Calculated properties

compound; symmetry; system; method; remark; mean outward NN displacement Δr around the defect [Å]; max. displacement of host atoms [Å]
Cd2HgS6Zn3; P3m1, no. 156; neutral vacancy on the Cd sublattice (V_Cd) (site 1 of 2), simulation box of 36 atoms; DFT-r2SCAN; -; -0.169; 0.229
Al2As7Ga2In3; I-4m2, no. 119; neutral Al-on-Ga antisite (Al_Ga), simulation box of 28 atoms; DFT-PBEsol; -; -0.001; 0.003
Pd6WZn; P4/mmm, no. 123; neutral vacancy on the W sublattice (V_W), simulation box of 32 atoms; DFT-r2SCAN; -; 0.027; 0.065
Au2Hf; I4/mmm, no. 139; neutral vacancy on the Au sublattice (V_Au), simulation box of 27 atoms; DFT-r2SCAN; -; -0.049; 0.162
FrLuO2; P63/mmc, no. 194; neutral vacancy on the Lu sublattice (V_Lu), simulation box of 32 atoms; DFT-r2SCAN; doubtful: the cell's symmetry or starting geometry may have kept it from a lower structure; 0.319; 0.323
AuSiY; P-6m2, no. 187; neutral Si-on-Au antisite (Si_Au), simulation box of 36 atoms; DFT-r2SCAN; -; -0.010; 0.081
MgNi4Ti; F-43m, no. 216; neutral vacancy on the Mg sublattice (V_Mg), simulation box of 24 atoms; DFT-r2SCAN; -; -0.056; 0.240
ordered In0.5Ga0.5P0.25As0.75; P3m1, no. 156; neutral Ga-on-P antisite (Ga_P), simulation box of 32 atoms; DFT-r2SCAN; -; 0.034; 0.058
Al4Pt3Rh; R3, no. 146; neutral vacancy on the Rh sublattice (V_Rh), simulation box of 32 atoms; DFT-r2SCAN; -; 0.007; 0.084
ordered SrPd2As1.5Sb0.5; P-4m2, no. 115; neutral vacancy on the Sr sublattice (V_Sr), simulation box of 30 atoms; DFT-r2SCAN; -; -0.020; 0.096
InAlPSb; P1; neutral Sb vacancy (site 2 of 4), 32-atom cell; DFT-r2SCAN; -; -0.304; 0.960
Mg2Zn4S5Se; Cm; neutral S vacancy (site 3 of 5), 36-atom cell; DFT-r2SCAN; -; -0.309; 0.531